At the DFT (r2SCAN) level, KAu5Ga8 intermetallic (space group P-3m1) shows a minimum plasma frequency over all directions of 0.68 eV, a largest principal value of the plasma frequency tensor of 5.95 eV, a root-mean-square Fermi speed ⟨v_F²⟩^(1/2) of 8.84 10⁵ m/s, a ρλ product of 19.4 10⁻¹⁶ Ω m², a best-axis ρλ product of 13.0 10⁻¹⁶ Ω m² and a ρλ along the worst axis of 882.3 10⁻¹⁶ Ω m². At the DFT (r2SCAN) level, Lu2Sc4SiS5 (space group C2/m) shows a minimum plasma frequency over all directions of 4.32 eV, a largest principal value of the plasma frequency tensor of 4.85 eV, a plasma frequency ω_p along a of 4.70 eV, a Drude plasma frequency for E ∥ b of 4.32 eV, an intraband plasma frequency for c-axis polarisation of 4.65 eV and a root-mean-square Fermi speed ⟨v_F²⟩^(1/2) of 6.20 10⁵ m/s. According to DFT (r2SCAN), Ca5SnGeTe3 (space group Amm2) has a minimum plasma frequency over all directions of 0.96 eV, a largest principal value of the plasma frequency tensor of 1.80 eV, a plasma frequency ω_p along a of 1.49 eV, a Drude plasma frequency for E ∥ b of 1.80 eV, an intraband plasma frequency for c-axis polarisation of 0.96 eV and a root-mean-square Fermi speed ⟨v_F²⟩^(1/2) of 4.06 10⁵ m/s. According to DFT (r2SCAN), the copper aluminum germanide Cu9Al3Ge (space group P-43m) has a minimum plasma frequency over all directions of 3.52 eV, a largest principal value of the plasma frequency tensor of 3.52 eV, a plasma frequency ω_p along a of 3.52 eV, a Drude plasma frequency for E ∥ b of 3.52 eV, an intraband plasma frequency for c-axis polarisation of 3.52 eV and a root-mean-square Fermi speed ⟨v_F²⟩^(1/2) of 5.60 10⁵ m/s. According to DFT (r2SCAN), Pr22ThOs7Tl4 intermetallic (space group P6_3mc) has a minimum plasma frequency over all directions of 0.76 eV, a largest principal value of the plasma frequency tensor of 1.00 eV, a plasma frequency ω_p along a of 0.76 eV, a Drude plasma frequency for E ∥ b of 0.76 eV, an intraband plasma frequency for c-axis polarisation of 1.00 eV and an electron velocity at the Fermi level of 0.94 10⁵ m/s. According to DFT (r2SCAN), Ta4GeSi7 (space group P3_212) has a minimum plasma frequency over all directions of 2.88 eV, a largest principal value of the plasma frequency tensor of 3.88 eV, a ρλ product of 23.4 10⁻¹⁶ Ω m², a best-axis ρλ product of 21.8 10⁻¹⁶ Ω m², a ρλ along the worst axis of 27.3 10⁻¹⁶ Ω m² and a root-mean-square Fermi speed ⟨v_F²⟩^(1/2) of 4.34 10⁵ m/s. At the DFT (r2SCAN) level, Hf3InN (space group Cmcm) shows a minimum plasma frequency over all directions of 2.29 eV, a largest principal value of the plasma frequency tensor of 5.27 eV, a plasma frequency ω_p along a of 5.27 eV, a Drude plasma frequency for E ∥ b of 2.29 eV, an intraband plasma frequency for c-axis polarisation of 3.16 eV and a root-mean-square Fermi speed ⟨v_F²⟩^(1/2) of 4.83 10⁵ m/s. According to DFT (r2SCAN), Rh2Si (space group Fm-3m) has a minimum plasma frequency over all directions of 7.89 eV, a largest principal value of the plasma frequency tensor of 7.89 eV, a root-mean-square Fermi speed ⟨v_F²⟩^(1/2) of 7.85 10⁵ m/s, a ρλ product of 6.4 10⁻¹⁶ Ω m², a best-axis ρλ product of 6.4 10⁻¹⁶ Ω m² and a ρλ along the worst axis of 6.4 10⁻¹⁶ Ω m². At the DFT (r2SCAN) level, Hf4NH5 (space group R3m) shows a minimum plasma frequency over all directions of 3.61 eV, a largest principal value of the plasma frequency tensor of 4.04 eV, a plasma frequency ω_p along a of 3.61 eV, a Drude plasma frequency for E ∥ b of 3.61 eV, an intraband plasma frequency for c-axis polarisation of 4.04 eV and a root-mean-square Fermi speed ⟨v_F²⟩^(1/2) of 4.78 10⁵ m/s. According to DFT (r2SCAN), LiMnAu intermetallic (space group P4/nmm) has a minimum plasma frequency over all directions of 1.77 eV, a largest principal value of the plasma frequency tensor of 5.10 eV, a plasma frequency ω_p along a of 5.10 eV, a Drude plasma frequency for E ∥ b of 5.10 eV, an intraband plasma frequency for c-axis polarisation of 1.77 eV and a root-mean-square Fermi speed ⟨v_F²⟩^(1/2) of 5.09 10⁵ m/s. At the r2SCAN+rVV10 level, the samarium nickel arsenide Sm4Ni10As7 (space group P-6) shows a minimum plasma frequency over all directions of 1.13 eV, a ħω_p (max) of 2.47 eV, a root-mean-square Fermi speed ⟨v_F²⟩^(1/2) of 1.60 10⁵ m/s, a ρλ product of 30.0 10⁻¹⁶ Ω m², a best-axis ρλ product of 15.6 10⁻¹⁶ Ω m² and a ρλ along the worst axis of 55.9 10⁻¹⁶ Ω m². According to DFT (r2SCAN), Pd2B (space group P42/mnm) has a minimum plasma frequency over all directions of 4.62 eV, a largest principal value of the plasma frequency tensor of 6.35 eV, a plasma frequency ω_p along a of 6.35 eV, a Drude plasma frequency for E ∥ b of 6.35 eV, an intraband plasma frequency for c-axis polarisation of 4.62 eV and a root-mean-square Fermi speed ⟨v_F²⟩^(1/2) of 7.89 10⁵ m/s. According to DFT (r2SCAN), the calcium yttrium copper oxide Ca2YCu3O6 (space group C2/m) has a minimum plasma frequency over all directions of 0.42 eV, a largest principal value of the plasma frequency tensor of 4.92 eV, a plasma frequency ω_p along a of 3.17 eV, a Drude plasma frequency for E ∥ b of 4.92 eV, an intraband plasma frequency for c-axis polarisation of 4.14 eV and a root-mean-square Fermi speed ⟨v_F²⟩^(1/2) of 7.27 10⁵ m/s. According to DFT (r2SCAN), Mo10Re3Al intermetallic (space group P4/mmm) has a minimum plasma frequency over all directions of 2.73 eV, a largest principal value of the plasma frequency tensor of 4.80 eV, a plasma frequency ω_p along a of 4.80 eV, a Drude plasma frequency for E ∥ b of 4.80 eV, an intraband plasma frequency for c-axis polarisation of 2.73 eV and a root-mean-square Fermi speed ⟨v_F²⟩^(1/2) of 4.13 10⁵ m/s. According to r2SCAN+rVV10, the barium bismuth mercury oxide Ba4Bi3HgO12 (space group R-3c) has a minimum plasma frequency over all directions of 2.57 eV, a largest principal value of the plasma frequency tensor of 2.67 eV, a plasma frequency ω_p along a of 2.57 eV, a Drude plasma frequency for E ∥ b of 2.57 eV, an intraband plasma frequency for c-axis polarisation of 2.67 eV and a root-mean-square Fermi speed ⟨v_F²⟩^(1/2) of 8.12 10⁵ m/s.